DFT results

* monoclinic Pb₂ZnS₂Se [Cm, No. 8]: DFT (LDA) mass per unit volume 7.112 g/cc, mean distance to the closest neighbouring atom 2.482 Å, lattice parameter a 16.67 Å, unit cell dimension b 4.056 Å, cell length c 4.387 Å, lattice angle β of the conventional cell 101.4 °
* rhombohedral KLiBr₃ [R3̄c, No. 167]: DFT-PBE mass per unit volume 3.268 g/cc, mean distance to the closest neighbouring atom 2.846 Å, lattice parameter a 7.896 Å, cell length c 16.14 Å, average Li-site bond length (6 nearest neighbors) 2.687 Å
* D022 Ni₃Nb: DFT-PBE mass per unit volume 9.019 g/cc, mean distance to the closest neighbouring atom 2.571 Å, lattice parameter a 3.636 Å, cell length c 7.490 Å, average Nb-site bond length (12 nearest neighbors) 2.597 Å [measured: a = 3.62, c = 7.41 Å (D022)]
* tetragonal MoMn₃Zn₄ [P4/mmm, No. 123]: DFT-PBEsol mass per unit volume 8.185 g/cc, mean distance to the closest neighbouring atom 2.554 Å, lattice parameter a 6.193 Å, cell length c 2.763 Å, average Mo-site bond length (8 nearest neighbors) 2.660 Å